According to HSE06 on r2SCAN geometries, a Ga atom (bonded to 5 O at 1.85 to 2.03 Å) in non-crystalline Ga-Zn oxide of metal composition Ga:Zn = 2:1 (quenched structure 3, no defects) (remark: such values missed their lab check; a learned potential made the glass) has a gallium-71 quadrupolar coupling C_Q of -16.1 MHz. According to DFT (LDA), Be-Ti co-doped h-BN-like AlN (12.5% Be, 12.5% Ti of cation sites), constrained to be planar (cell and ions relaxed to zero stress, single Al36Be6Ti6N48 SQS cell) (remark: not checked against measurements) has an a-axis lattice constant of 3.255 Å and a c-axis length of 4.140 Å. According to RPBE on r2SCAN geometries, solute Cd atoms in orthorhombic dimolybdenum carbide (Pbcn) (chemical potentials bounded by the elemental phases or spontaneous vacancy formation, competing compounds not considered) (remark: the same calculation in r2SCAN missed its lab check) has an equilibrium E_a for Mo-vacancy-assisted diffusion from the ground-state site, Mo-rich of 4.96 eV and an equilibrium activation energy for diffusion by the Mo vacancy mechanism, relative to its most stable site (C-rich limit) of 4.69 eV. According to rev-vdW-DF2, the reaction Ti(CH3)2Cp2* + H* → Ti(CH3)Cp2* + CH4* on Si-terminated C54-TiSi2(111) precovered with 13.2 H per nm² (1.82 nm² cell) (remark: this method missed its lab check on clean surfaces' barriers; the layer has a lower arrangement that the search missed; the surface itself rearranges; the search may have missed a lower arrangement of the layer; may include a further rebuilding of the surface; only an estimate, as no saddle converged; the clean surface's cell may differ in width) has a transition-state destabilization relative to the clean surface, both energies referenced to the gas (positive = less stable) of 0.16 eV. According to r2SCAN+rVV10, the reaction Ge-Se + HCl → Ge-Cl + H-Se of one molecule with one Ge-Se bond in amorphous GeSe2 (at one 2.44 Å bond picked for a low transition state, with the attacked Ge bonded to 2 Se, and the leaving Se to 2 Ge at an angle of 94° to the bond, before the molecule comes) (remark: a learned potential made the glass) has a Bader charge on the attacked Ge atom of 0.70 e and a net Bader charge on the departing Se of -0.53 e. At the DFT-HSE06 level, a N dopant on an As site in luzonite Ga0.75Al0.25As (ordered alloy, elemental reference states for all atomic chemical potentials) (remark: not checked against measurements) shows an E_form (E_F at midgap) of 1.18 eV, a lowest-formation-energy charge state at midgap of 0.00 e and a formation energy at the VBM for charge state 0 of 1.18 eV. According to DFT-HSE06, a complex of a F dopant on an O site and an Al dopant on a Si site in zircon-type ZrSiO4 (lowest-energy structure taken separately for each charge) (remark: the supercell may bias an open shell's anisotropy; not checked against measurements) has a ΔE_form at ε_vol = -1.5% (hydrostatic), q = +1, E_F at VBM of 107 meV, a ΔE_form at ε_vol = +1.5% (hydrostatic), q = +1, E_F at VBM of -105 meV, a ΔE_form (-2% biaxial strain, (001) plane, q = +1, E_F at VBM) of 97 meV, a ΔE_form (+2% biaxial strain, (001) plane, q = +1, E_F at VBM) of -60 meV, a formation enthalpy change of the defect in charge state +1 with uniaxial loading along [100] to -1% strain, preferred orientation, Fermi energy at the valence-band edge of 18 meV and a formation enthalpy change of the defect in charge state +1 with uniaxial loading along [100] to +1% strain, preferred orientation, Fermi energy at the valence-band edge of -22 meV. According to ωB97M-V/SMD//B3LYP-D4, the aqueous cleavage of the Si-O bond of Si(OSi(OH)3)F2-OSi(OH)3 (a cluster model of SiO2) by HF2⁻ (3 additional explicit water molecules, 1 M etchant, associative mechanism) (remark: this method missed its lab check) has a ΔG(isolated reactants → Si–O cleavage TS4) at 25 °C of -7.6 kJ mol⁻¹ and a Gibbs free energy of the product complex relative to the separated reactants at 25 °C of -29.1 kJ mol⁻¹. According to LDA on r2SCAN+rVV10 geometries, an orthorhombic (Pca2_1) Hf0.5Zr0.5O2(001) ferroelectric capacitor with N-terminated TiN(111) electrodes at zero bias (8 cation planes thick, ordered alloy, rock-salt TiN strained to fit the film, abrupt single-domain model, polarization counted from cubic fluorite, with 1/2 H added for each outermost cation at its top interface, at the bottom electrode) (remark: the same calculation in r2SCAN+rVV10 missed its lab check; an electrode reconstructed; includes any change in the interface's bonding) has an electron barrier change ΔΦ_n upon polarization switching (away from the electrode minus toward it) of -1.58 eV. According to optB88-vdW//rev-vdW-DF2, the reaction Al(N(CH3)2)(MeCp)* → Al(N(CH3)2)* + (MeCp)* on Al-terminated D023-ZrAl3(110) (remark: this method puts whole depositions too far uphill) has an energy of reaction with all species adsorbed separately of 0.45 eV. According to DFT-HSE06, an N atom (bonded to 2 H at 1.01 Å and 1 Si at 1.70 Å; bonded to the added H; 1.6 Å into the amorphous Si3N4 from the interface at the N face (000-1) of GaN) at interstitial H (charge +1; 1.9 Å into the amorphous Si3N4 from the interface at the N face (000-1) of GaN) in a stack of polar-oriented GaN with Si3N4 overlayers (remark: one small model of the interface) has an IAO partial charge on N in the ground state of -0.94 e. According to optB86b-vdW on r2SCAN geometries, solute Ta atoms in hexagonal niobium nitride (P-6m2) (chemical potentials bounded by the elemental phases or spontaneous vacancy formation, competing compounds not considered) (remark: the same calculation in r2SCAN missed its lab check) has an equilibrium E_a for Nb-vacancy-assisted diffusion from the ground-state site, Nb-rich of 6.84 eV and an equilibrium activation energy for diffusion by the Nb vacancy mechanism, relative to its most stable site (N-rich limit) of 4.17 eV. At the RPBE//r2SCAN+rVV10 level, the etch reaction LaCl3(s) + 2 Hacnac(g) → LaCl(acnac)2(g) + 2 HCl(g) (acnac = 4-iminopent-2-en-2-olate) of LaCl3 in its bulk form (P63/m) (remark: only r2SCAN+rVV10 has a lab check's verdict) shows a net reaction energy per atom removed of 1.73 eV. At the r2SCAN+rVV10 level, a lone Mg ad-atom on Au(100) (remark: this method missed its lab check on barriers) shows an adatom migration barrier for hopping in the most favorable direction of 0.689 eV and an adatom–substrate atom exchange barrier of 0.296 eV. According to HSE06 at r2SCAN's lattice, a complex of a Li interstitial and a substitutional Ga atom in silicon (charge state 0, C_3v symmetry) has a d(Li–Ga) at the defect (64-atom host supercell, 1 k-point) of 2.386 Å. According to HSE06 ΔSCF, an O atom (bonded to 3 Al at 1.80 to 1.90 Å; 2.9 Å from the defect's centre; 4.5 Å into the amorphous Al2O3 from the interface) at an O vacancy (charge 0; 1.9 Å into the amorphous Al2O3 from the interface) in a stack of amorphous Al2O3 on β-Ga2O3(-201) (remark: atoms' shifts narrowly missed their lab check; one small model of the interface; the glass has partly ordered) has a XPS binding-energy shift of O 1s from the same atom's defect-free value of -0.26 eV. According to DFT-r2SCAN, cation-codoped polar orthorhombic Hf0.5Zr0.5O2 containing Sc (12.5% of cation sites) and W (6.25% of cation sites) (fully relaxed, one Hf13Zr13Sc4W2O64 special quasirandom structure (SQS), single-domain, x_1 along the long axis and x_3 along P, with P referenced to fluorite) (remark: not checked against measurements) has a second-order elastic constant C11 of 299 GPa, a second-order elastic constant C22 of 369 GPa, a second-order elastic constant C33 of 371 GPa, a second-order elastic constant C23 of 116 GPa, a second-order elastic constant C13 of 78 GPa and a second-order elastic constant C12 of 108 GPa. According to HSE06 + one-dimensional multiphonon theory, Co on Y's site in cubic Y2O3 (Ia-3) (on the Y site with 6 O neighbours at a mean 2.28 Å, net spin 4 μB at charge 0 and 3 μB at charge -1) (remark: the carrier changes its orbital on the way; a real capture probably passes through an excited state; the host also self-traps holes; from an extrapolated curve; near or past the s-wave limit, so it only shows fast capture; such values missed their lab check badly, and real capture can be far faster) has a σ_p (direct multiphonon, 300 K, q = -1) of 1.2e-14 cm², a σ_p (direct multiphonon, 150 K, q = -1) of 9.4e-15 cm², a σ_p (direct multiphonon, 450 K, q = -1) of 2e-14 cm², a hole capture coefficient C_p at 300 K by direct multiphonon capture, initial charge state -1 of 8.2e-08 cm³/s and an apparent activation energy E_σ for hole capture at charge -1, from the cross-section near 300 K of 0.03 eV. At the DFT-r2SCAN level, a complex of a substitutional Si atom and a substitutional C atom in germanium (trigonal C_3v center with net charge 0, cell parameters taken from experiment) shows a d(Si–C) at the defect (64-atom host supercell, 1 k-point) of 1.989 Å and a total magnetic moment (spin contribution) of 0 Bohr magnetons. According to TASK on r2SCAN geometries, the Ia-3 phase of In2O3 with hydrogen incorporated at 1.04% of its oxygen sites (4.8×10²⁰ dopants per cm³) (periodic neutral impurities, r2SCAN lattice of the undoped host, spin-orbit coupling neglected) (remark: not checked against measurements) has a ΔE on doping of the lowest split VBM level of -0.155 eV, a spectral weight of the lowest VBM-derived level of 8 %, a shift of the second-lowest VBM sublevel (doped − undoped) of -0.002 eV and a second-lowest-sublevel spectral weight of the split valence band edge E_v of 90 %. At the B3LYP-D4/C-PCM level, the intermediate in the aqueous cleavage of the Si-C bond of Si(CH3)(OH)2-CH3 (a cluster model of a low-k organosilicate) by F⁻ (3 further explicit waters, etchant at 1 mol/L, associative path; at this point: adduct) shows a Si–C distance to the leaving group of 1.885 Å, a Si–F bond distance (new bond) of 1.807 Å and a bond angle between the newly attached and departing groups of 93 deg. According to HSE06 on r2SCAN+rVV10 geometries, a (110)-oriented BaTiO3/BaSnO3 perovskite superlattice (2 and 2 cation planes in turn, stress-free, space group Pma2) (remark: not checked against measurements) has a calculated energy band gap of 3.91 eV. According to PBE0-D3(BJ) on r2SCAN+rVV10 geometries, the reaction Hf-O + HCl → Hf-Cl + H-O of one molecule with one Hf-O bond in amorphous Hf2Si2O5N2 network (minimum over the sampled bonds of this type) (remark: the same calculation in r2SCAN+rVV10 missed its lab check on reaction energies; a learned potential made the glass; the search is unsure in glasses with a metal; the attacked bond doesn't fully break) has an energy change on reaction, starting from the free gas and the gas-free glass (negative when favoured) of -1.89 eV. According to DFT-HSE06, Ca on Ga's site next to Si on Ga's site in beta-Ga2O3 (C2/m) (charge +1, spin 1/2, on the Ga site with 4 O at a mean 1.84 Å and the Ga site with 6 O at a mean 2.00 Å, about C1 symmetry, nucleus: Si with 4 O at 1.62 to 1.66 Å, part of the defect, 4.82 Å from the atom with the most spin) (remark: the isotropic part lacks core polarization) has an A_iso(²⁹Si) of 0.09 MHz and an anisotropic part b of the silicon-29 hyperfine interaction (where A∥ = a + 2b) of -0.13 MHz.